{"compound": "Pt2Al3", "space_group": "P-3m1", "system": "at 12 GPa", "method": "PBE", "D(E) averaged from about 0.2 eV below to about 0.2 eV above E_F [states/eV per atom]": 0.167, "ħω_p (directional average) [eV]": 5.566, "intraband plasma frequency ω_p (E ∥ ab) [eV]": 6.077, "Drude plasma energy ħω_p along the c axis [eV]": 4.367, "direction-averaged ρλ [10⁻¹⁶ Ω m²]": 16.52, "in-plane ρ_0 × λ (⊥ c) [10⁻¹⁶ Ω m²]": 13.84}
{"compound": "hcp Ir", "space_group": "P6_3/mmc", "method": "r2SCAN", "D(E) averaged from about 0.2 eV below to about 0.2 eV above E_F [states/eV per atom]": 1.141, "⟨v_F⟩ [10⁵ m/s]": 5.786, "Hill-averaged shear modulus G_H [GPa]": 155.6, "polycrystalline Young's modulus (Hill) [GPa]": 410.3, "elastic stiffness c11 [GPa]": 645.7, "elastic stiffness c12 [GPa]": 219.2, "experimental value": "Ir (Fm-3m): Young's modulus 517 GPa (polycrystal, annealed); Ir (fcc, Fm-3m): shear modulus 210 GPa"}
{"compound": "Al1 B2 N3", "space_group": "P-6m2", "method": "r2SCAN+D3(BJ)", "crystallographic density D_x [g/cm3]": 2.293, "average nearest-neighbour interatomic distance [Å]": 1.586, "lattice parameter a [Å]": 2.706, "c-axis lattice parameter [Å]": 20.69, "average of the 3 shortest interatomic distances from the Al site [Å]": 1.634}
{"compound": "As7 Sb1", "space_group": "Pm", "method": "r2SCAN+rVV10", "theoretical band gap E_g [eV]": 0.0}
{"compound": "CsPbBr3", "space_group": "Amm2", "system": "-1.2% uniaxial strain along [010]", "method": "PBEsol", "distance from Br to its farthest first-shell neighbor [Å]": 2.985, "⟨ε_⊥⟩ [%]": 0.227}
{"compound": "Mo7 N8 Ru1", "space_group": "P-3m1", "system": "-1.5% (0001) biaxial strain", "method": "PBE", "D(E) averaged from about 0.4 eV below to about 0.4 eV above E_F [states/eV per atom]": 0.462}
{"compound": "L12 AgAu3", "method": "EAM (force field)", "Hill-averaged shear modulus G_H [GPa]": 32.22, "polycrystalline Young's modulus (Hill) [GPa]": 90.43, "elastic stiffness c11 [GPa]": 179.2, "elastic stiffness c12 [GPa]": 144.5, "elastic stiffness c44 [GPa]": 48.72, "Voigt-Reuss-Hill Poisson ratio ν_VRH": 0.403}
{"compound": "Au1 Co1 Li2 Mg4", "space_group": "R-3m", "method": "PBE", "D(E) averaged from about 0.2 eV below to about 0.2 eV above E_F [states/eV per atom]": 0.529}
{"compound": "cubic SrTiO3", "space_group": "Pm-3m", "system": "-3% axial strain in the [111] direction", "method": "WC", "theoretical smallest direct gap [eV]": 1.924, "experimental value": "unstrained SrTiO3 (cubic perovskite, Pm-3m): smallest direct gap 3.75 eV"}
{"compound": "Sr2ZrTiO6", "space_group": "P4mm", "method": "PBEsol", "theoretical band gap E_g [eV]": 1.9}
{"compound": "O4 Si1 Ti1", "space_group": "P-6m2", "system": "-0.5% axial strain in the [11-20] direction", "method": "PBE", "c-axis lattice parameter [Å]": 9.154, "crystallographic density D_x [g/cm3]": 1.855, "average nearest-neighbour interatomic distance [Å]": 1.673, "minimum distance from O to its nearest neighbors [Å]": 1.618, "distance from O to its farthest first-shell neighbor [Å]": 1.816, "⟨ε_⊥⟩ [%]": 0.193}
{"compound": "Co3 Ga1 S2 Sn1", "space_group": "R-3m", "method": "PET-OMat-S (machine-learned potential)", "lowest Γ-point phonon frequency excluding acoustic modes (imaginary reported as negative) [1/cm]": 85.80}
{"compound": "Ag1 As1 Cl4", "space_group": "P-1", "method": "PBE+D3(BJ)", "crystallographic density D_x [g/cm3]": 3.723, "average nearest-neighbour interatomic distance [Å]": 2.455, "lattice parameter a [Å]": 3.368, "lattice parameter b [Å]": 6.583, "c-axis lattice parameter [Å]": 7.091, "average of the 4 shortest interatomic distances from the As site [Å]": 2.445}
{"compound": "zinc-blende GaBi", "space_group": "F-43m", "system": "at 1 GPa", "method": "LDA", "remark": "without LO-TO splitting", "highest Γ-point phonon frequency [1/cm]": 196}
{"compound": "Cs2 F6 Pt1", "space_group": "P-3m1", "method": "PBE", "lowest Γ-point phonon frequency excluding acoustic modes (imaginary reported as negative) [1/cm]": 40.35, "ε_∞ (isotropic average)": 2.398, "zero-frequency electronic refractive index (directional average)": 1.549, "signed birefringence (n_ε − n_ω)": -0.041, "experimental value": "refractive index 1.573 (single crystal, middle principal value)"}
{"compound": "anatase TiO2", "method": "MACE-MPA-0 (machine-learned potential)", "formation energy [eV per atom]": -3.2, "experimental value": "formation enthalpy -218.1 kcal/mol (anatase, 298 K)"}